Simulation summary

Compound & System & Method & Remark & Heaped or upright minus flat-lying energy difference [eV] \\
\hline
a 3-atom Mg cluster on monolayer 1T-HfS2 & unreacted with the surface & r²SCAN+rVV10 & this method missed its lab check & 0.00 \\
a 3-atom Re cluster on bare MgO(100) & unreacted with the surface & rev-vdW-DF2 & the same calculation in r2SCAN+rVV10 missed its lab check; the flat form isn't level & -0.14 \\
4-atom In cluster on the bare, p(2×2)-reconstructed Ge(100) surface with buckled dimers & no reaction with the surface & rev-vdW-DF2 & the same calculation in r2SCAN+rVV10 missed its lab check; may include a change of the surface itself & 1.03 \\
Mg_3 adsorbed on pristine rutile TiO₂(110) & no reaction with the surface & r²SCAN+rVV10 & this method missed its lab check; depends on the slab's thickness & 1.03 \\